Calculated properties

Task: estimate the r²SCAN result for YbZn11 [I41/amd].
Answer: unscreened plasma energy of free electrons 3.90 eV, least unscreened plasma energy over polarisations 3.51 eV, lowest plasmon 12.04 eV, plasmonic quality −ε1/ε2 at 633 nm 0.19, sunlight absorbed by an opaque piece 30 % and daylight through a 10 nm film 8 %

Q: What does r²SCAN give for La$_2$Zn$_3$GaAl$_4$ intermetallic [P$\bar{4}$m2, No. 115]?
A: The unscreened plasma energy of free electrons is 3.75 eV, the least unscreened plasma energy over polarisations is 2.53 eV, the lowest plasmon is 13.39 eV, the sunlight absorbed by an opaque piece is 39 %, the daylight through a 10 nm film is 17 % and the width of hyperbolic range is 0.00 eV.

Q: What does r²SCAN give for La2RuCu [P21/m]?
A: The unscreened plasma energy of free electrons is 3.57 eV, the least unscreened plasma energy over polarisations is 2.89 eV, the lowest plasmon is 11.43 eV, the sunlight absorbed by an opaque piece is 40 %, the daylight through a 10 nm film is 16 % and the width of hyperbolic range is 0.00 eV.

Q: What does r²SCAN give for Ca$_3$Pt intermetallic [Pnma, No. 62]?
A: The unscreened plasma energy of free electrons is 2.68 eV, the least unscreened plasma energy over polarisations is 2.25 eV, the lowest plasmon is 9.72 eV, the plasmonic quality −ε1/ε2 at 633 nm is 0.79, the sunlight absorbed by an opaque piece is 39 % and the daylight through a 10 nm film is 48 %.

Q: What does r²SCAN give for Ca$_6$BiO$_8$ (calcium bismuth oxide) [Fm$\bar{3}$m, No. 225]?
A: The unscreened plasma energy of free electrons is 1.42 eV, the lowest plasmon is 0.71 eV, the interband onset is 2.91 eV, the width of clear window above plasmon is 2.20 eV, the sunlight absorbed by an opaque piece is 89 % and the daylight through a 10 nm film is 97 %.

Q: What does r²SCAN give for HfZr$_6$Nb intermetallic [Amm2, No. 38]?
A: The unscreened plasma energy of free electrons is 3.02 eV, the least unscreened plasma energy over polarisations is 2.46 eV, the lowest plasmon is 16.98 eV, the plasmonic quality −ε1/ε2 at 633 nm is 0.27, the sunlight absorbed by an opaque piece is 36 % and the daylight through a 10 nm film is 20 %.

Task: estimate the r²SCAN result for La2Pt4Ge3Bi [P-4m2].
Answer: unscreened plasma energy of free electrons 4.39 eV, least unscreened plasma energy over polarisations 3.64 eV, lowest plasmon 13.03 eV, plasmonic quality −ε1/ε2 at 633 nm 0.21, sunlight absorbed by an opaque piece 42 % and daylight through a 10 nm film 35 %

Task: estimate the r²SCAN result for Sc$_4$IrAu$_3$ intermetallic [P4/mmm, No. 123].
Answer: unscreened plasma energy of free electrons 5.67 eV, lowest plasmon 12.19 eV, plasmonic quality −ε1/ε2 at 633 nm 0.60, sunlight absorbed by an opaque piece 40 %, daylight through a 10 nm film 57 % and width of hyperbolic range 0.00 eV

Task: estimate the r²SCAN result for La$_9$Mg$_5$Ni$_4$ intermetallic [P4/mmm, No. 123].
Answer: unscreened plasma energy of free electrons 2.18 eV, least unscreened plasma energy over polarisations 1.82 eV, lowest plasmon 10.95 eV, plasmonic quality −ε1/ε2 at 633 nm 0.32, sunlight absorbed by an opaque piece 38 % and daylight through a 10 nm film 28 %

Task: estimate the r²SCAN result for Ni6CuAl5 [Immm].
Answer: unscreened plasma energy of free electrons 6.11 eV, least unscreened plasma energy over polarisations 5.71 eV, lowest plasmon 17.95 eV, plasmonic quality −ε1/ε2 at 633 nm 0.29, sunlight absorbed by an opaque piece 37 % and daylight through a 10 nm film 43 %

Q: What does r²SCAN give for Fe$_7$CoN$_2$ (iron cobalt nitride) [Fm$\bar{3}$m, No. 225]?
A: The unscreened plasma energy of free electrons is 3.19 eV, the lowest plasmon is 12.63 eV, the sunlight absorbed by an opaque piece is 47 %, the daylight through a 10 nm film is 27 % and the mean interband ε2 from 800 to 2500 nm is 34.

Task: estimate the r²SCAN result for Sr$_2$GaSi (strontium gallium silicide) [Amm2, No. 38].
Answer: unscreened plasma energy of free electrons 2.18 eV, least unscreened plasma energy over polarisations 0.98 eV, lowest plasmon 11.67 eV, interband onset 0.39 eV, sunlight absorbed by an opaque piece 58 % and daylight through a 10 nm film 32 %

Task: estimate the r²SCAN result for Sn$_8$Bi intermetallic [I4/mmm, No. 139].
Answer: unscreened plasma energy of free electrons 9.48 eV, least unscreened plasma energy over polarisations 8.99 eV, lowest plasmon 13.21 eV, plasmonic quality −ε1/ε2 at 633 nm 1.8, sunlight absorbed by an opaque piece 13 % and daylight through a 10 nm film 12 %

Task: estimate the r²SCAN result for Pd4Ag4Au5 [I4/m].
Answer: unscreened plasma energy of free electrons 5.30 eV, least unscreened plasma energy over polarisations 5.05 eV, plasmonic quality −ε1/ε2 at 633 nm 0.63, sunlight absorbed by an opaque piece 31 %, daylight through a 10 nm film 30 % and width of hyperbolic range 0.00 eV

Q: What does r²SCAN give for Ca$_2$Au$_4$Zn$_3$Al intermetallic [P$\bar{4}$m2, No. 115]?
A: The unscreened plasma energy of free electrons is 5.11 eV, the least unscreened plasma energy over polarisations is 3.98 eV, the lowest plasmon is 8.23 eV, the plasmonic quality −ε1/ε2 at 633 nm is 1.3, the sunlight absorbed by an opaque piece is 23 % and the daylight through a 10 nm film is 33 %.

Q: What does r²SCAN give for Hf6PtSb2 [P-62m]?
A: The unscreened plasma energy of free electrons is 3.46 eV, the least unscreened plasma energy over polarisations is 1.55 eV, the lowest plasmon is 18.07 eV, the plasmonic quality −ε1/ε2 at 633 nm is 0.07, the sunlight absorbed by an opaque piece is 44 % and the daylight through a 10 nm film is 23 %.